Compound	System	Functional	Remark	Work function of the bare surface [eV]
clean Ir(111) single-crystal surface	ordered monolayer of the carboxylic acid C12H24O3 (R-COOH → RCOO* + ½ H2, R = 11-hydroxyundecyl), 3.93 molecules per nm², 1 per cell	BEEF-vdW on rev-vdW-DF2 geometries	not checked against measurements	5.71
clean Al(111) single-crystal surface	ordered monolayer of the alcohol C18H38O (R-OH → RO* + ½ H2, R = octadecyl), 3.63 molecules per nm², 1 per cell	optB88-vdW on rev-vdW-DF2 geometries	not checked against measurements; noisy by about 0.05 eV	4.23
bare θ-TaN(0001), ending in Ta	ordered monolayer of the amine C4H11N (R-NH2 → RNH2*, R = butyl), 4.48 molecules per nm², 1 per cell	r²SCAN+rVV10 on rev-vdW-DF2 geometries	not checked against measurements	5.25
clean Ta(110) single-crystal surface	ordered monolayer of the carboxylic acid C13H10O2 (R-COOH → RCOO* + ½ H2, R = biphenyl-4-yl), 4.35 molecules per nm², 2 per cell	r²SCAN+rVV10 on rev-vdW-DF2 geometries	not checked against measurements	5.00